First-principles data

When a neutral missing Sc atom (13-fold site) in YSc2Zn (P4mm) (32-atom simulation cell, with respect to the elemental phases) is calculated with PET-OMat-S (machine-learned potential), the ΔEf is 1.67 eV.

We ran BEEF-vdW on the (100) face of Sr2Ca2Bi2S (I4/mmm) (slab thickness = 5.2 Å) (remark: doubtful: it includes the strain energy of another functional's geometry) and found that its surface energy per unit area is 0.47 J m⁻².

When the (001) face of Mg4PdBi (C2/c) (slab thickness = 5.3 Å) is calculated with DFT (r2SCAN), the surface energy per unit area is 0.75 J m⁻².

When Mg4Zn4S3O2SeTe2 (Pmm2) is calculated with WC, the theoretical electronic band gap is 0.00 eV.

We ran MS0 on a Si dopant on a Ga site in In2GaP3 (Pmn2_1) (substitution level 1/4) and found that its theoretical widest gap in the density of states around EF is 1.137 eV and its theoretical electronic gap between occupied and empty levels is 0.000 eV.

When the (110) face of TiNb4 (C2/m) (slab thickness = 13.0 Å) is calculated with optB86b-vdW (remark: doubtful: it includes the strain energy of another functional's geometry), the surface energy per unit area is 2.60 J m⁻².

When the (11-20) face of Mg2Zn3S4Te (R3m) (slab thickness = 5.9 Å) is calculated with hybrid DFT (HSE06), the electron affinity χ is 3.05 eV.

We ran MACE-MPA-0 (machine-learned potential) on HfZrW4 (F-43m) and found that its longitudinal sound velocity vl (polycrystalline) is 4.936 km/s, its S-wave velocity of the polycrystalline material is 2.467 km/s and its elastic-constant Debye temperature TD is 310.7 K.